| Compound | Case | Theory | Remark | Local s spin magnetization inside the PAW sphere [electrons] |
|---|---|---|---|---|
| amorphous oxide with a metal composition of In:Ga:Zn = 1:2:1 | H atom (neighbours Ga at 1.64 Å (which has 3 O), Ga at 1.83 Å (4 O); nearest O at 2.60 and 2.64 Å) at an O vacancy holding one H (charge 0; as H on metal; the missing O was bonded to 1 In and 2 Ga; nearest metals Ga at 1.9 Å, Ga at 1.9 Å, Zn at 3.0 Å, Ga at 3.1 Å and Ga at 3.2 Å) | HSE06 on r2SCAN geometries | a learned potential made the glass; this form is never the stable one in HSE06 | 0.002 |